DFT results

4H-SiC, carbon-titanium pair (Cᵢ–Ti_{Si}), 4H polytype, charge -2, Cs symmetry, atom: the defect's C, with 1 C, 2 Si and 1 Ti as neighbours by r2SCAN -> on-site force constant along the stiffest axis (all other atoms fixed) 54.8 eV/Å², self-force constant along the middle principal axis with the rest of the lattice frozen 18.2 eV/Å², lowest eigenvalue of the single-atom Hessian (all other atoms frozen) 16.4 eV/Å²
zincblende SiGe (#216), nitrogen on the silicon site (NSi), an ordered alloy, charge 0, Td symmetry, atom: the defect's N, with 4 Ge as neighbours by r2SCAN (remark: the cell may be too small; may depend on the cell's size and k-points) -> on-site force constant along the stiffest axis (all other atoms fixed) 6.53 eV/Å², self-force constant along the middle principal axis with the rest of the lattice frozen 6.53 eV/Å², lowest eigenvalue of the single-atom Hessian (all other atoms frozen) 6.52 eV/Å²